compound  system  functional  remark  result
OH-terminated SiO₂(101) (α-cristobalite, single silanols, 4.9 OH nm⁻²)  etch step (*O)2Si(OH)2 + H2O(g) → (*O)Si(OH)3 + *OH (H2O breaking the Si-O back bond; once the site has reacted with 1 H2O), periodic slab with a lateral area of 1.63 nm²  transition-state theory on HSE06-D3(BJ)//r²SCAN+rVV10 with a ωB97M-V cluster correction  r2SCAN+rVV10 missed its lab check on barriers; a higher saddle may lie on the way  log10 of the rate of crossing the barrier in s⁻¹ (from the gas at 1 Torr, per free site, 250 °C) -6.5; log10 of the rate of crossing the barrier in s⁻¹ (from the gas at 1 Torr, per free site, 600 °C) -3.3; log10 of the rate constant of crossing the barrier in s⁻¹ (from the adsorbed state, 25 °C) -12.4; log10 of the rate constant of crossing the barrier in s⁻¹ (from the adsorbed state, 250 °C) -2.0; log10 of the rate constant of crossing the barrier in s⁻¹ (from the adsorbed state, 600 °C) 3.5
Sb on Ge's site in free-standing monolayer GeSe (puckered)  -  rev-vdW-DF2  not checked against measurements  formation energy when neutral (from solid Sb and diamond-structure Ge) 0.95 eV